Simulation summary

wurtzite AlN (P6$_{3}$mc), point defect Pb$_{Al}$, q = -1, w/o free-carrier scattering, directional avg. by HSE06 (partly with r2SCAN force constants) + T-matrix and Boltzmann transport (remark: the same calculation in r2SCAN missed its lab check on dopants that give free carriers; the defect's scattering is probably a little low) => threshold defect concentration (10% decrease in lattice thermal conductivity κ$_{lat}$, 300 K) 1.2e+18 per cm³, threshold defect concentration (50% decrease in lattice thermal conductivity κ$_{lat}$, 300 K) 2.7e+19 per cm³
3C-SiC (F-43m), Ni on C's site, neutral by HSE06 (partly with r2SCAN force constants) + T-matrix and Boltzmann transport (remark: the same calculation in r2SCAN missed its lab check; may not be converged in the phonon mesh; from a small supercell, whose images affect the defect strongly) => threshold defect concentration (10% decrease in lattice thermal conductivity κ$_{lat}$, 300 K) 8.9e+17 per cm³, threshold defect concentration (50% decrease in lattice thermal conductivity κ$_{lat}$, 300 K) 2e+19 per cm³
wurtzite GaN, V_Ga, q = -3, w/o free-carrier scattering, directional avg. by r2SCAN + T-matrix and Boltzmann transport (remark: this method missed its lab check on dopants that give free carriers; the defect's scattering is probably a little low; a lower structure may have been missed; this charge state may not be the stable one) => threshold defect concentration (10% decrease in lattice thermal conductivity κ$_{lat}$, 300 K) 3.7e+18 per cm³, threshold defect concentration (50% decrease in lattice thermal conductivity κ$_{lat}$, 300 K) 4.9e+19 per cm³
C (Fd$\bar{3}$m), point defect Si$_{C}$, charge state q = 0 by PBEsol (partly with r2SCAN force constants) + T-matrix and Boltzmann transport (remark: the same calculation in r2SCAN missed its lab check) => threshold defect concentration (10% decrease in lattice thermal conductivity κ$_{lat}$, 300 K) 2.7e+18 per cm³, threshold defect concentration (50% decrease in lattice thermal conductivity κ$_{lat}$, 300 K) 5e+19 per cm³
ZnInGaO4 (R3m), Zr on In's site, ordered model, charge +1, no free-carrier scattering, averaged over directions by HSE06 (partly with r2SCAN force constants) + T-matrix and Boltzmann transport (remark: the same calculation in r2SCAN missed its lab check on dopants that give free carriers; the defect's scattering is probably a little low; the change in the bonds probably reaches beyond the atoms calculated; the real, disordered material conducts heat much less well) => threshold defect concentration (10% decrease in lattice thermal conductivity κ$_{lat}$, 300 K) 1.5e+20 per cm³
zinc blende InP (F$\bar{4}$3m), point defect Si$_{In}$, +1 charge state, excluding phonon scattering by free carriers by PBEsol (partly with r2SCAN force constants) + T-matrix and Boltzmann transport (remark: the same calculation in r2SCAN missed its lab check on dopants that give free carriers; the defect's scattering is probably a little low) => threshold defect concentration (10% decrease in lattice thermal conductivity κ$_{lat}$, 300 K) 7.2e+18 per cm³, threshold defect concentration (50% decrease in lattice thermal conductivity κ$_{lat}$, 300 K) 1.1e+20 per cm³
alpha-Al$_{2}$O$_{3}$, point defect Se$_{O}$, charge state 0, orientational average by PBEsol (partly with r2SCAN force constants) + T-matrix and Boltzmann transport (remark: the same calculation in r2SCAN missed its lab check) => threshold defect concentration (10% decrease in lattice thermal conductivity κ$_{lat}$, 300 K) 2.2e+19 per cm³, threshold defect concentration (50% decrease in lattice thermal conductivity κ$_{lat}$, 300 K) 3.6e+20 per cm³
cassiterite (SnO$_{2}$), point defect Ca$_{Sn}$, q = -2, w/o free-carrier scattering, directional avg. by r2SCAN + T-matrix and Boltzmann transport (remark: this method missed its lab check on dopants that give free carriers; the defect's scattering is probably a little low) => threshold defect concentration (10% decrease in lattice thermal conductivity κ$_{lat}$, 300 K) 3.9e+19 per cm³, threshold defect concentration (50% decrease in lattice thermal conductivity κ$_{lat}$, 300 K) 6.1e+20 per cm³
zinc blende GaAs (F$\bar{4}$3m), point defect Ni$_{Ga}$, q = -1, 2 unpaired spins, without phonon-carrier scattering by r2SCAN + T-matrix and Boltzmann transport (remark: this method missed its lab check on dopants that give free carriers; the defect's scattering is probably a little low; leaves out scattering by the defect's spin or reorientation) => threshold defect concentration (10% decrease in lattice thermal conductivity κ$_{lat}$, 300 K) 3.6e+18 per cm³, threshold defect concentration (50% decrease in lattice thermal conductivity κ$_{lat}$, 300 K) 1e+20 per cm³
diamond-cubic Ge (Fd-3m), Y on Ge's site, charge -1, Y relaxed off the site, no free-carrier scattering by PBEsol (partly with r2SCAN force constants) + T-matrix and Boltzmann transport (remark: the same calculation in r2SCAN missed its lab check on dopants that give free carriers; from a small supercell, whose images affect the defect strongly; the host's gap nearly or wholly closes in this functional; rough, as an atom is too loosely held to be harmonic; rough, as it relaxed to another structure than r2SCAN's; that move may be an artifact of one k-point; rough, as its distortion may be an artifact of one k-point) => threshold defect concentration (10% decrease in lattice thermal conductivity κ$_{lat}$, 300 K) 1.6e+18 per cm³, threshold defect concentration (50% decrease in lattice thermal conductivity κ$_{lat}$, 300 K) 3.2e+19 per cm³
wurtzite InN, point defect Sn$_{In}$, q = +1, w/o free-carrier scattering, directional avg. by HSE06 (partly with r2SCAN force constants) + T-matrix and Boltzmann transport (remark: the same calculation in r2SCAN missed its lab check on dopants that give free carriers; the defect's scattering is probably a little low) => threshold defect concentration (10% decrease in lattice thermal conductivity κ$_{lat}$, 300 K) 4.4e+19 per cm³, threshold defect concentration (50% decrease in lattice thermal conductivity κ$_{lat}$, 300 K) 7.9e+20 per cm³
zinc blende Ge$_{0.5}$Si$_{0.5}$, point defect P$_{Ge}$, modeled as ordered, charge state q = +1, no phonon scattering by electrons or holes by r2SCAN + T-matrix and Boltzmann transport (remark: this method missed its lab check on dopants that give free carriers; the real, disordered material conducts heat much less well) => threshold defect concentration (10% decrease in lattice thermal conductivity κ$_{lat}$, 300 K) 2.1e+19 per cm³, threshold defect concentration (50% decrease in lattice thermal conductivity κ$_{lat}$, 300 K) 3.3e+20 per cm³